Computed values

Q: What does DFT-r2SCAN give for β-HNb?
A: The compression modulus is 188 GPa.

Q: What does PET-OMAD-S (machine-learned potential) give for GaY2Ag (Fm-3m)?
A: The compression modulus is 67 GPa.

Task: estimate the PET-OMAD-S (machine-learned potential) result for CsKLi2S4Zr (#3) (remark: doubtful: the cell is unstable against strain in DFT).
Answer: compression modulus 16 GPa

Q: What does DFT-PBEsol give for Ba2VO4 (I4/mmm)?
A: The compression modulus is 116 GPa.

Q: What does PBEsol0 give for In2N5Sc2Y (#160)?
A: The compression modulus is 208 GPa.

Task: estimate the PET-OMAD-S (machine-learned potential) result for defect chalcopyrite Al2CdTe4 (#82).
Answer: compression modulus 29 GPa

Task: estimate the DFT-HSE06 result for Y2ScAl6 (P6/mmm).
Answer: compression modulus 81 GPa

Q: What does DFT-PBEsol give for CuHfNb (#129)?
A: The compression modulus is 150 GPa.

Q: What does DFT-PBEsol give for PS2Sc (#8)?
A: The compression modulus is 28 GPa.

Task: estimate the PET-OMat-S (machine-learned potential) result for Ag4Ti3 (#139).
Answer: compression modulus 109 GPa

Q: What does DFT-PBEsol give for AlAsB2GaSb3 (#6)?
A: The compression modulus is 75 GPa.

Task: estimate the PET-OMAD-S (machine-learned potential) result for ordered Ge0.125Si0.875 (#25).
Answer: compression modulus 85 GPa